Simulation summary

| Crystal | Case | Theory | Remark | Initial-state O 1s binding energy relative to the average for oxygen in the defect-free film [eV] | O 1s binding energy shift without final-state effects, relative to the same atom in the absence of the defect [eV] |
|---|---|---|---|---|---|
| low-density amorphous structure of InGaZnO4 at 4.75 grams per cubic centimetre | O atom (neighbours Ga at 1.81 Å (which has 3 O), Ga at 1.91 Å (4 O), In at 2.22 Å (5 O); 3.14 Å from the defect) at an O vacancy (charge +2; the missing O was bonded to 1 In and 1 Ga; nearest metals In at 2.4 Å, Ga at 2.5 Å, In at 3.0 Å, Ga at 3.3 Å and Zn at 3.3 Å) | r²SCAN | not checked against measurements; a learned potential made the glass; includes a lasting rearrangement of the glass; without the cell's charged background, about 0.2 eV higher per unit of positive charge; with the core hole its sign may differ | 0.96 | 0.90 |
| amorphous indium gallium zinc oxide with an atomic ratio of In:Ga:Zn = 2:1:3 | O atom (bonded to 1 In and 2 Zn; to 2 In and 2 Zn without the defect; 3.47 Å from the defect) at interstitial H (charge +1; as a hydroxyl; nearest metals Zn at 2.3 Å, Zn at 2.4 Å, Ga at 2.5 Å, In at 2.9 Å and In at 2.9 Å) | r²SCAN | not checked against measurements; a learned potential made the glass; without the cell's charged background, about 0.2 eV higher per unit of positive charge; with the core hole its sign may differ | -0.14 | -0.08 |
| amorphous indium gallium zinc oxide with an atomic ratio of In:Ga:Zn = 4:2:3 | O atom (bonded to 2 In and 1 Zn; 3.14 Å from the defect) at an O vacancy holding one H (charge -1; as H on metal; the missing O was bonded to 1 In, 1 Ga and 1 Zn; nearest metals Ga at 1.4 Å, In at 1.8 Å, Zn at 2.2 Å, In at 3.2 Å and Zn at 3.3 Å) | r²SCAN | not checked against measurements; a learned potential made the glass; it may ionize in a larger cell; metals trap two of the electrons, and in HSE06 such forms are almost never as stable as charge +1; without the cell's charged background, about 0.2 eV higher per unit of positive charge; with the core hole its sign may differ | -0.41 | -0.05 |
| amorphous indium gallium zinc oxide with an atomic ratio of In:Ga:Zn = 1:3:6 | O atom (neighbours Ga at 1.92 Å (which has 4 O), Zn at 1.99 Å (4 O), Zn at 2.01 Å (4 O), Zn at 2.07 Å (4 O); 2.55 Å from the defect) at an O vacancy (charge +2; the missing O was bonded to 4 Zn; nearest metals Zn at 2.2 Å, Zn at 2.3 Å, Zn at 2.5 Å, Zn at 2.6 Å and Zn at 2.7 Å) | r²SCAN | not checked against measurements; a learned potential made the glass; without the cell's charged background, about 0.2 eV higher per unit of positive charge; with the core hole its sign may differ | 0.72 | 0.93 |